## CsPSSe2 (space group Immm), -1.6% uniaxial strain along [100]
DFT-PBEsol results
energy relative to the unstrained structure: 0.831 meV/atom
uniaxial stress σ (positive in tension): -0.542 GPa

## In₂AlN₃ (space group I4̄m2, #119), -0.75% biaxial strain in the (001) plane
r²SCAN-L results
energy relative to the unstrained structure: 0.993 meV/atom
average of the two in-plane principal stresses (tension taken as positive): -1.323 GPa

## Al₄NAs₃ (space group Amm2, #38), +1.5% biaxial strain in the (001) plane, other dimensions held
SevenNet-l3i5 (machine-learned potential) results
energy relative to the unstrained structure: 4.369 meV/atom
average of the two in-plane principal stresses (tension taken as positive): 2.315 GPa

## Cd5ZnSSe5 (space group R3), +1% biaxial strain in the (0001) plane
r²SCAN+rVV10 results
energy relative to the unstrained structure: 1.513 meV/atom
average of the two in-plane principal stresses (tension taken as positive): 0.899 GPa